Computed values

| Crystal | Symmetry | Method | Mixing enthalpy with respect to F4̄3m InAs and F4̄3m InSb [meV per atom] |
|---|---|---|---|
| ordered InSb₀.₂₅As₀.₇₅ | P4̄3m | PBE | 17.28 |